Compound & Case & Method & Remark & log10 of the rate per empty site in s⁻¹ for gas-phase reactant at 1 Torr crossing the barrier at 150 °C & log10 of the rate per empty site in s⁻¹ for gas-phase reactant at 1 Torr crossing the barrier at 250 °C & log10 of the rate per empty site in s⁻¹ for gas-phase reactant at 1 Torr crossing the barrier at 350 °C & log10 of the rate constant (s⁻¹) from the adsorbed state at 150 °C & log10 of the rate constant (s⁻¹) from the adsorbed state at 250 °C & log10 of the rate constant (s⁻¹) from the adsorbed state at 350 °C \\
\hline
amorphous SiO2 with 1.4 free OH per nm² & ligand transfer O* + COF2 → O-COF* + F*, which hands F to a top Si atom (originally bonded to 4 O), simulation cell with a 1.45 nm² cross-section parallel to the surface & transition-state theory on rev-vdW-DF2//r2SCAN+rVV10 & not checked against measurements; one patch of a glass that a learned potential made; the site is in a strained three-membered ring; the surface is metastable, as it has a lower form & -10.3 & -8.2 & -6.6 & -2.7 & 0.0 & 1.8 \\